{"formula": "Os", "sg": "P63/mmc", "case": "free-standing 0.69 nm thick (11-20) film, 5 atomic layers, 300 K, current along [0001]", "xc": "PBEsol + non-self-consistent spin-orbit coupling on rescaled r²SCAN geometries", "remark": "not checked against measurements", "ballistic conductance per unit width at E − EF = -0.2 eV [G₀/nm]": 9.19, "ballistic conductance per unit width at E − EF = -0.1 eV [G₀/nm]": 9.54, "ballistic conductance per unit width at E − EF = +0.1 eV [G₀/nm]": 9.35, "ballistic conductance per unit width at E − EF = +0.2 eV [G₀/nm]": 8.81}